First-principles data

When the band of the O-H stretch of weakly hydrogen-bonded OH bonded to Si (the lower in wavenumber of 2 such; 2 modes per cell) at the reacting site before the step O-H* + SiMe3(NMe2) → O-SiMe3* + HNMe2 on low-cristobalite SiO2(101) (single-silanol coverage: 4.9 nm⁻²) (cell area 1.6 nm²) is calculated with PBEsol, the average length of the stretching bonds is 0.985 angstrom.